Simulation summary

Within RPBE + dilute-defect thermodynamics with r2SCAN vibrations, a Pt antisite on the Al site in cubic Pt-Al compound PtAl [P213] (remark: not checked against measurements) is found to have a log10 of the equilibrium defect site fraction (per lattice site) at 400 °C, on-stoichiometry of -10.2, a base-10 logarithm of the equilibrium number of defects per lattice site at 400 °C in off-stoichiometric material with 0.2 at.% excess aluminum of -21.6 and a base-10 logarithm of the equilibrium number of defects per lattice site at 400 °C in off-stoichiometric material with 0.2 at.% excess platinum of -2.7.
Within HSE06 (partly with r2SCAN force constants) + T-matrix and Boltzmann transport, the Zn interstitial in 4H-carborundum (4H structure, charge state +2, orientationally averaged, electron-phonon scattering not included) (remark: the same calculation in r2SCAN missed its lab check on dopants that give free carriers; the defect's scattering is probably a little low) is found to have a defect concentration at which κ_latt(300 K) is 10% below its defect-free value of 2.1e+18 cm⁻³ and a defect concentration at which κ_latt(300 K) is 50% below its defect-free value of 4.6e+19 cm⁻³.
an adlayer of atomic Al on Al/Sc-terminated Al3Sc(111) (1.16 nm² cell) was studied in rev-vdW-DF2 (remark: not checked against measurements; lies above a mixture of thinner and denser layers in rev-vdW-DF2), where its average formation energy per adsorbed species at 3.4 per square nanometre, referred to solid aluminum equals 0.18 eV, its average formation energy per adsorbed species at 5.2 per square nanometre, referred to solid aluminum equals 0.05 eV, its average formation energy per adsorbed species at 6.9 per square nanometre, referred to solid aluminum equals 0.01 eV, its average formation energy per adsorbed species at 8.6 per square nanometre, referred to solid aluminum equals -0.03 eV, its average formation energy per adsorbed species at 10.3 per square nanometre, referred to solid aluminum equals -0.03 eV and its average formation energy per adsorbed species at 12.1 per square nanometre, referred to solid aluminum equals -0.04 eV.
H migration by the interstitial mechanism in ZrB2 [P6/mmm] was studied in r2SCAN+rVV10 on rescaled r2SCAN geometries (remark: not checked against measurements), where its diffusion barrier in the (001) plane without zero-point correction equals 0.50 eV and its migration energy Em within the (001) plane including r2SCAN ZPE equals 0.46 eV.
Bis(ethylcyclopentadienyl)ruthenium adsorbed on a full inhibitor layer of (dimethylamino)trimethylsilane (bound by SiMe3(NMe2) + H* → SiC3H9* + C2H7N; 3.9 per nm²) on amorphous Ta2O5 with 4.7 OH/nm² (1.27 nm² slab cell, gas phase at 10 Pa) was studied in transition-state theory on HSE06-D3(BJ)//r2SCAN+rVV10 (remark: not checked against measurements; crowded by its periodic images; one patch of a glass that a learned potential made; the slab has a lower form; with estimated vibrations), where its log10 of the fractional coverage of physisorbed or chemisorbed intact molecules in equilibrium with the gas at 250 °C, not counting reactions equals -7.0.
Within rev-vdW-DF2, the reaction CHCHO* + O* → CHCO* + OH* on Rh(211) is found to have a C-H bond length in the transition state (breaking bond) of 1.46 Å, a length of the forming H-O bond in the transition state of 1.16 Å, a modulus of the imaginary harmonic frequency of the transition structure on a rigid slab of 1201 cm-1, a net Bader charge on the adsorbate in the activated complex of -0.98 e and a ZPE correction to Ea,fwd of -0.17 eV.
Within CCSD(T)//ωB97X-D3(BJ), the gas-phase ion-pair formation e⁻ + Se(OH)(OMe) → Se(OH)⁻ + OCH3⁺ (rearranged) + e⁻ (remark: not checked against measurements) is found to have a 0 K thermochemical limit for the reaction of 7.87 eV.
Within r2SCAN, interstitial Co in α-Al2O3 [R-3c] (net spin 0 μB at charge +3 and 1 μB at charge +2, in a metastable form at charge +2) (remark: such values missed their lab check) is found to have an emission FWHM at 0 K for electron capture in charge state +3 of 0.80 eV.
Within PBE0-D3(BJ)//ωB97X-D3(BJ), the reaction WOCl4(C2H4)(g) → WOCl4(g) + C2H4(g) (remark: not checked against measurements) is found to have a 0 K bond dissociation energy of 0.27 eV.
Within transition-state theory on rev-vdW-DF2//r2SCAN+rVV10, the reaction H* + H* → H2(g) (recombinative desorption) at neighbouring atoms of two dimers in one row (Ge-H and Ge-H) on otherwise clean Si0.5Ge0.5(001)-2×1, strained to the lattice of Si (−2.0%) (2.36 nm² cell) (remark: r2SCAN+rVV10 missed its lab check on barriers; a state with two lone dangling bonds may have a lower, spin-polarized form; one random arrangement of the alloy) is found to have a lg(k/s⁻¹) at 400 °C of 5.0, a lg(k/s⁻¹) at 600 °C of 6.9, a lg(k/s⁻¹) at 800 °C of 8.1 and a lg(k/s⁻¹) at 1000 °C of 8.9.
Within PBEsol, the Σ3 (110) twist grain boundary in diamond-cubic Si (remark: not checked against measurements) is found to have an ideal work of separation of 2.59 J m-2.
Within RPBE//r2SCAN+rVV10, the etch step (*O)3Si(OH) + HF(g) + MeOH(g) → (*O)3SiF + CH3OH(g) + H2O(g) (HF replacing OH, with MeOH as the proton's relay) on amorphous SiO2 with an OH coverage of 4.1 nm⁻² (starting geometry around one Si atom: Si-O bonds of 1.59, 1.61, 1.64 and 1.65 Å, in a cell of 1.45 nm²) (remark: r2SCAN+rVV10 missed its lab check on barriers; one patch of a glass that a learned potential made; one site of one small amorphous model; the surface is metastable, as it has a lower form) is found to have a ΔE‡ relative to the adsorbed state of 1.35 eV, a relative energy of the transition state, with the separated reactants as zero of 0.54 eV and a backward barrier from the adsorbed product state of 0.80 eV.
The reaction Si-O + HF → Si-F + H-O of one molecule with one Si-O bond in amorphous silicon oxycarbide with 9% C and no H (modelled as Si42C10O64) (at one 1.68 Å bond picked for a low product, with the attacked Si bonded to 3 O and 1 C, and the leaving O to 2 Si at an angle of 125° to the bond) was studied in r2SCAN+rVV10 (remark: the glass is a bond-switching model), where its ΔE_ZPE (free gas + empty glass → pre-reactive complex) equals 0.06 eV, its transition-state ΔZPE with respect to the free molecule and the bare glass equals 0.01 eV and its reaction-energy zero-point correction ΔZPE (free gas and pristine glass as reference) equals 0.12 eV.
Within PBEsol on HSE06 geometries, substitutional Mg on the Sn site in rutile tin(IV) oxide (charge -1, spin 1/2, about Cs symmetry, nucleus: O with 2 Sn at 2.14 to 2.17 Å and 1 Mg at 2.20 Å, with the most spin) is found to have a ¹⁷O hyperfine coupling (Axx + Ayy + Azz)/3 of -17.7 MHz, an anisotropic ¹⁷O hyperfine coupling constant b (A∥ = a + 2b) of -69.5 MHz, a ¹⁷O quadrupole coupling constant of -4.38 MHz and an atomic spin population (Voronoi partitioning) of 0.488 electrons.
Within rev-vdW-DF2, TiCl4 adsorbed on the (110) facet of Al3Ti with Al as the terminating layer (remark: this method missed its lab check) is found to have a binding energy to the surface (negative if bound) of -2.34 eV and a formation energy w.r.t. Ti(s) + HCl(g) + H2(g) of -7.14 eV.
The (111) lamella of four hexagonal-stacked layers in cubic AlAs (aluminium arsenide) [F-43m] (for the two interfaces together) was studied in HSE06 on r2SCAN geometries, where its −eΔφ across the fault, going toward the cation face (φ = electrostatic potential) equals 0.104 eV.